* hexagonal barium iridium oxide (BaIrO₃) in P6₃mc, hexagonal, (101̄0) face, t_film = 19.8 Å: r²SCAN work function 2.94 eV